{"compound": "Gd-substituted polar orthorhombic ZrO2 with Gd on 6.25% of cation sites and 1.56% of the O sites vacant to compensate it", "system": "(001) film at -2% biaxial strain, one quasi-random Zr30Gd2O63 cell", "method": "r2SCAN+rVV10", "mean Born effective charge of Gd [e]": 4.08, "mean Born effective charge of Zr [e]": 5.36, "mean Born effective charge of O [e]": -2.68}
{"compound": "Gd-substituted polar orthorhombic Hf0.5Zr0.5O2 with Gd on 12.5% of cation sites and 3.12% of the O sites vacant to compensate it", "system": "(111) film at -2% biaxial strain, one quasi-random Hf14Zr14Gd4O62 cell", "method": "r2SCAN+rVV10", "mean Born effective charge of Gd [e]": 4.01, "mean Born effective charge of Hf [e]": 5.17, "mean Born effective charge of Zr [e]": 5.28, "mean Born effective charge of O [e]": -2.62}
{"compound": "P42/nmc-phase HfO2 whose cation sites are 6.25% Gd and whose O sites are 1.56% vacant, the vacancies compensating the dopant", "system": "clamped to the polar phase's (111) plane at -3% biaxial strain, in its own lowest orientation, one quasi-random Hf30Gd2O63 cell", "method": "r2SCAN+rVV10", "remark": "the tetragonal cell is distorted, and is tetragonal only on average", "mean Born effective charge of Gd [e]": 4.02, "mean Born effective charge of Hf [e]": 5.05, "mean Born effective charge of O [e]": -2.53}
{"compound": "P42/nmc-phase HfO2 whose cation sites are 12.5% Gd and whose O sites are 3.12% vacant, the vacancies compensating the dopant", "system": "clamped to the polar phase's (111) plane at +2% biaxial strain, in its own lowest orientation, one quasi-random Hf28Gd4O62 cell", "method": "r2SCAN+rVV10", "remark": "the tetragonal cell is distorted, and is tetragonal only on average", "mean Born effective charge of Gd [e]": 4.01, "mean Born effective charge of Hf [e]": 5.17, "mean Born effective charge of O [e]": -2.59}
{"compound": "monoclinic (P21/c) HfO2 with Gd on 6.25% of the cation sites and Ta on 6.25% of the cation sites", "system": "stress-free, one quasi-random Hf28Gd2Ta2O64 cell", "method": "r2SCAN+rVV10", "mean Born effective charge of Gd [e]": 4.00, "mean Born effective charge of Hf [e]": 5.16, "mean Born effective charge of Ta [e]": 6.21, "mean Born effective charge of O [e]": -2.58}